Formula; Space group; System; Theory; Remark; γ_surf [J/m2]; observed
CrTaC2; R-3m; (10-10) surface, 4.4 Å film; PBEsol; -; 3.22; -
WMo; Imma; (001) surface, 4.4 Å film; LDA (VWN); doubtful: it includes the strain energy of another functional's geometry; 3.28; -
zincblende GaN; -; (110) slab, 9.6 Å slab; PBE; -; 1.70; -
NaSbSSe; R3m, no. 160; (11-20) slab, 8.1 Å slab; PET-OMat-S (machine-learned potential); -; 0.16; -
Mo6W; C2/m, no. 12; (110) slab, 8.7 Å slab; PBE; -; 3.05; -
α-Ta; -; (110) slab, 11.6 Å slab; PBE; -; 2.34; Ta (bcc, Im-3m): mean surface energy 2.8 J/m²
Sc3In2N5; C2/m; (100) surface, 14.0 Å film; LDA; doubtful: it includes the strain energy of another functional's geometry; 3.21; -
GaSb; -; (110) slab, 17.6 Å slab; PBE; -; 0.45; -
B2 RuTi; Pm-3m, no. 221; (110) slab, 10.8 Å slab; vdW-DF-cx; doubtful: it includes the strain energy of another functional's geometry; 3.03; -
Pd4S; P-42_1c, no. 114; (100) slab, 7.7 Å slab; PET-MAD-S 1.6 (machine-learned potential); -; 1.42; -
PtHfSi2; Pmn2_1, no. 31; (010) slab, 11.4 Å slab; PET-OMat-S (machine-learned potential); -; 1.60; -
PdF4; I4_1md, no. 109; (100) slab, 6.6 Å slab; PBE; doubtful: it includes the strain energy of another functional's geometry; 0.59; -